Simulation summary

[DFT-PBEsol] isolated Pd atom on bare Ge(100) with tilted surface dimers in p(2×2) order, surface reactions not excluded (remark: the same calculation in r2SCAN+rVV10 missed its lab check; an atom lies within the surface; it reacts with the surface, and a lower structure may well be missing): Eb = E_slab + E_atom − E_slab+atom = 4.76 eV
[DFT-PBEsol] single Nb adatom on bare W-terminated WC(0001), unreacted with the surface (remark: the same calculation in r2SCAN+rVV10 missed its lab check; the program warned about an electronic state): Eb = E_slab + E_atom − E_slab+atom = 6.48 eV
[r2SCAN+rVV10] a single Mn adatom on bare TaC(100), unreacted with the surface (remark: this method missed its lab check): Eb = E_slab + E_atom − E_slab+atom = 2.19 eV
[DFT-PBEsol] single Au adatom on the Si(111)–CH3 surface at full termination, one CH3 per top Si site, unreacted with the surface (remark: the same calculation in r2SCAN+rVV10 missed its lab check; may include a change of the surface itself; an atom lies within the surface; the intact adatom is only metastable): Eb = E_slab + E_atom − E_slab+atom = 1.22 eV
[r2SCAN+rVV10] a single Re adatom on bare C54-TiSi2(001), unreacted with the surface (remark: this method missed its lab check; rests on an intact structure that is metastable against reacting with the surface; the thin slab distorts; the surface is metastable, as it has a lower form): Eb = E_slab + E_atom − E_slab+atom = 5.61 eV
[DFT-PBEsol] isolated Nb adatom on O-covered Mo(110) (0.5 ML O in threefold hollows, 2×1 structure), surface reactions not excluded (remark: the same calculation in r2SCAN+rVV10 missed its lab check; it reacts with the surface, and a lower structure may well be missing; the program warned about an electronic state): Eb = E_slab + E_atom − E_slab+atom = 6.48 eV
[r2SCAN+rVV10] a single Sb adatom on W(110), with half a layer of O in threefold hollows (2×1), unreacted with the surface (remark: this method missed its lab check): Eb = E_slab + E_atom − E_slab+atom = 3.43 eV